Computed values

formula	symmetry	case	functional	remark	share of the equilibrium shape on {001} [%]
BaOs2P2	I4/mmm	face: (0 0 1)	DFT (r2SCAN)	-	37
tetragonal Zr<sub>8</sub>In	I4/mmm	face: (0 0 1)	DFT (r2SCAN)	-	12
HfTi4N4	I4/m	face: (0 0 1)	DFT (r2SCAN)	-	34
tetragonal NbNF	P4/mmm	face: (0 0 1)	r2SCAN+rVV10	-	26
tetragonal NaLiZnSnS<sub>4</sub>	I-4	face: (0 0 1)	r2SCAN+rVV10	with most of the surface rearranged	14
tetragonal Pt<sub>5</sub>Hg<sub>2</sub>Al	P4/mmm	face: (0 0 1)	DFT (r2SCAN)	with most of the surface rearranged	17
Ti6O11	C2/m	face: (0 0 1)	DFT (r2SCAN)	-	25
tetragonal PrCoSi	P4/nmm	face: (0 0 1)	DFT (r2SCAN)	-	57